First-principles data

BaAg2GeSe2S2 in C2 / r2SCAN+rVV10 / valence-band hole effective mass at an angle of 10° to the reciprocal axis c*: 0.34 m_0 / effective hole mass along a direction 10° from the a axis: 0.42 m_0 / b-axis hole mass mh,b: 0.71 m_0
KI2 in I4/mmm / HSE06 / calculated minimum direct band gap: 2.09 eV / calculated band gap with SOC: 1.88 eV / calculated smallest same-k valence-to-conduction gap with SOC: 1.92 eV
La6AsSe5 in C2/m / r2SCAN+rVV10 / mean atomic volume: 28.3 Å³ per atom
YCuSe2 in P21/c / r2SCAN with spin–orbit coupling / spin-splitting energy ΔE (VB): 0.00 meV / α (VB spin splitting): 0.00 eV Å / conduction-electron spin splitting: 0.00 meV / CB spin-splitting coefficient α: 0.00 eV Å
BaAuAs2 in Cmcm / r2SCAN+rVV10 / incompressibility: 68 GPa
Zr4Ti3 in P6_3/m / r²SCAN / reflectance (λ = 450 nm): 61 % / reflectance (λ = 550 nm): 61 % / reflectance (λ = 633 nm): 62 % / reflectance (λ = 650 nm): 61 %
Y3VO6 in Cmc2_1 / HSE06 / largest absolute integrated magnetization in any V atomic sphere: 1.42 Bohr magnetons
Rb3Y3US8 in R-3m / r2SCAN+rVV10 / E above hull: 8 meV atom⁻¹ / cohesive energy (E_coh): 5.17 eV atom⁻¹ / density ρ: 3.91 g/cc
RbSrUBr6 in P-31c / r2SCAN+U shifted to the HSE06 gap / lowest photon energy with direct absorption coefficient α_dir ≥ 1 μm⁻¹: 3.30 eV / calculated absorption threshold measured from the band-gap energy: 0.01 eV / lowest photon energy with direct absorption coefficient α_dir ≥ 10 μm⁻¹: 3.59 eV / direct contribution to the absorption coefficient at 589 nm: 0.00 per μm / photovoltaic efficiency limit of a 0.5 μm film from direct optical transitions: 1.8 %
Cs3RbK4Br8 in R-3m / r2SCAN with spin–orbit coupling / spin-splitting energy ΔE (VB): 0.00 meV / α (VB spin splitting): 0.00 eV Å / conduction-electron spin splitting: 0.00 meV / CB spin-splitting coefficient α: 0.00 eV Å
KLi2SbI6 in R-3 / r2SCAN+rVV10 / me* in the ab plane: 4.0 m_0 / me* along c: 4.3 m_0
La3Cu4As4O2 in I4/mmm / r²SCAN / L*: 75 / CIELAB a*: -4 / b* value: 5 / CIELAB chroma: 6
Sr2Pt4Zn5 in Fmmm / r²SCAN / unscreened free-carrier plasma energy ħω_p: 3.80 eV / lowest principal unscreened plasma frequency: 2.09 eV / ħω of the lowest plasmon: 10.13 eV / −ε1/ε2 at 633 nm: 0.47 / percentage of solar radiation absorbed by an opaque slab: 39 % / daylight transmittance of a 10 nm film: 32 %
CaPb2Cl6 in P42/mnm / r2SCAN+rVV10 / effective hole mass parallel to the ab plane: 2.6 m_0 / hole mass parallel to the c-axis: 0.94 m_0
C8H8O4Zn in P-1 / r2SCAN+rVV10 shifted to the HSE06 gap / refractive index at 589 nm in a direction 33° from the a axis: 1.63 / n (λ = 589 nm, E nearly ⊥ ab): 1.65 / refractive index at 589 nm in a direction 36° from the b axis: 1.76
Ba2Ce(CO3)3F in P2_1/m / r2SCAN+U / total magnetic moment per atom: 0.06 μB/atom